Computed values

* β-Mg2P2O7 (C2/m), Cu on Mg's site: r2SCAN with HSE06 band edges zero-phonon line (ZPL) for hole capture at q = -1 4.08 eV, relaxation energy E_rel (hole capture, initial charge -1) 1.24 eV, average phonon energy ⟨ħω⟩ for hole trapping at a defect of charge -1 77 meV, lower bound on the electron–phonon coupling strength (Huang–Rhys S) for hole capture at defect charge -1 16.0, crossing-point barrier for nonradiative multiphonon hole capture by the center in charge state -1 1.63 eV, emission peak energy for radiative hole capture in charge state -1 2.84 eV
* FSeY (P2₁/m, monoclinic), point defect Eu_Y, reduced coordinates (0.54, 0.25, 0.37), position 2e: r2SCAN with HSE06 band edges zero-phonon line (ZPL) for electron capture at q = 0 1.74 eV, lattice reorganization energy λ (e⁻ capture, initial q = 0) 0.36 eV, ⟨ħω⟩ (e⁻ capture, initial q = 0) 24 meV, Huang–Rhys factor (lower bound) for electron capture in the 0 charge state 15.4, classical electron capture barrier for charge state 0 1.31 eV, free-to-bound emission peak (radiative electron capture, initial q = 0) 1.38 eV
* GaInO₄Zn (R3m, rhombohedral), point defect Gd_Ga: DD-RSH-CAM zero-phonon line (ZPL) for electron capture at q = +1 3.51 eV, lattice reorganization energy λ (e⁻ capture, initial q = +1) 1.17 eV, ⟨ħω⟩ (e⁻ capture, initial q = +1) 46 meV, Huang–Rhys factor (lower bound) for electron capture in the +1 charge state 25.6, classical electron capture barrier for charge state +1 1.18 eV, free-to-bound emission peak (radiative electron capture, initial q = +1) 2.35 eV
* rutile O₂Ti (P4₂/mnm, tetragonal), point defect Naᵢ: hybrid DFT (HSE06) (remark: further charges may be stable) zero-phonon line (ZPL) for hole capture at q = 0 3.11 eV, relaxation energy E_rel (hole capture, initial charge 0) 0.78 eV, average phonon energy ⟨ħω⟩ for hole trapping at a defect of charge 0 84 meV, lower bound on the electron–phonon coupling strength (Huang–Rhys S) for hole capture at defect charge 0 9.3, crossing-point barrier for nonradiative multiphonon hole capture by the center in charge state 0 1.73 eV, emission peak energy for radiative hole capture in charge state 0 2.32 eV
* Ca₂O₄Ti (Pnma, orthorhombic), point defect Ti_Ca, position 4a, x/a = 0, y/b = 0, z/c = 0: r2SCAN with HSE06 band edges (remark: further charges may be stable) zero-phonon line (ZPL) for hole capture at q = +1 3.02 eV, relaxation energy E_rel (hole capture, initial charge +1) 0.97 eV, average phonon energy ⟨ħω⟩ for hole trapping at a defect of charge +1 72 meV, lower bound on the electron–phonon coupling strength (Huang–Rhys S) for hole capture at defect charge +1 13.6, crossing-point barrier for nonradiative multiphonon hole capture by the center in charge state +1 1.08 eV, emission peak energy for radiative hole capture in charge state +1 2.05 eV
* BaO₃Sn₂ (C2/c, monoclinic), point defect V_O, reduced coordinates (0, 0.63, 0.25), position 4e: r2SCAN with HSE06 band edges (remark: further charges may be stable) zero-phonon line (ZPL) for electron capture at q = +1 1.16 eV, lattice reorganization energy λ (e⁻ capture, initial q = +1) 0.39 eV, ⟨ħω⟩ (e⁻ capture, initial q = +1) 49 meV, Huang–Rhys factor (lower bound) for electron capture in the +1 charge state 7.9, classical electron capture barrier for charge state +1 0.39 eV, free-to-bound emission peak (radiative electron capture, initial q = +1) 0.77 eV
* Cu₃S₈Ta₂Tl₃ (C2, monoclinic), point defect V_S, multiplicity 4, Wyckoff letter c, fractional position 0.17, 1.0, 0.93: r2SCAN+rVV10 with HSE06 band edges (remark: further charges may be stable) zero-phonon line (ZPL) for electron capture at q = +1 1.57 eV, lattice reorganization energy λ (e⁻ capture, initial q = +1) 0.77 eV, ⟨ħω⟩ (e⁻ capture, initial q = +1) 10 meV, Huang–Rhys factor (lower bound) for electron capture in the +1 charge state 73.7, classical electron capture barrier for charge state +1 0.21 eV, free-to-bound emission peak (radiative electron capture, initial q = +1) 0.81 eV
* parawollastonite (CaSiO3) (P21/c), Li on Ca's site, site 4e at 0.03 0.12 0.25: r2SCAN with HSE06 band edges (remark: further charges may be stable) zero-phonon line (ZPL) for electron capture at q = 0 4.74 eV, lattice reorganization energy λ (e⁻ capture, initial q = 0) 1.40 eV, ⟨ħω⟩ (e⁻ capture, initial q = 0) 69 meV, Huang–Rhys factor (lower bound) for electron capture in the 0 charge state 20.1, classical electron capture barrier for charge state 0 1.99 eV, free-to-bound emission peak (radiative electron capture, initial q = 0) 3.34 eV
* AlGa₃N₄ (P4̄3m, cubic), point defect N_Al: r2SCAN with HSE06 band edges zero-phonon line (ZPL) for hole capture at q = 0 2.30 eV, relaxation energy E_rel (hole capture, initial charge 0) 1.31 eV, average phonon energy ⟨ħω⟩ for hole trapping at a defect of charge 0 36 meV, lower bound on the electron–phonon coupling strength (Huang–Rhys S) for hole capture at defect charge 0 36.6, crossing-point barrier for nonradiative multiphonon hole capture by the center in charge state 0 0.19 eV, emission peak energy for radiative hole capture in charge state 0 0.99 eV
* AgMg2InS4 (I-42m), Co on Mg's site: r2SCAN with HSE06 band edges zero-phonon line (ZPL) for electron capture at q = +1 2.45 eV, lattice reorganization energy λ (e⁻ capture, initial q = +1) 0.24 eV, ⟨ħω⟩ (e⁻ capture, initial q = +1) 37 meV, Huang–Rhys factor (lower bound) for electron capture in the +1 charge state 6.4, classical electron capture barrier for charge state +1 5.15 eV, free-to-bound emission peak (radiative electron capture, initial q = +1) 2.21 eV
* Si2ON2 (Cmc21), interstitial Mo: r2SCAN with HSE06 band edges (remark: further charges may be stable) zero-phonon line (ZPL) for electron capture at q = +2 3.49 eV, lattice reorganization energy λ (e⁻ capture, initial q = +2) 1.01 eV, ⟨ħω⟩ (e⁻ capture, initial q = +2) 66 meV, Huang–Rhys factor (lower bound) for electron capture in the +2 charge state 15.4, classical electron capture barrier for charge state +2 1.51 eV, free-to-bound emission peak (radiative electron capture, initial q = +2) 2.47 eV
* B-O₅Ta₂ (C2/c, monoclinic), point defect Coᵢ: r2SCAN with HSE06 band edges (remark: further charges may be stable) zero-phonon line (ZPL) for hole capture at q = +1 3.19 eV, relaxation energy E_rel (hole capture, initial charge +1) 0.92 eV, average phonon energy ⟨ħω⟩ for hole trapping at a defect of charge +1 54 meV, lower bound on the electron–phonon coupling strength (Huang–Rhys S) for hole capture at defect charge +1 17.0, crossing-point barrier for nonradiative multiphonon hole capture by the center in charge state +1 1.40 eV, emission peak energy for radiative hole capture in charge state +1 2.27 eV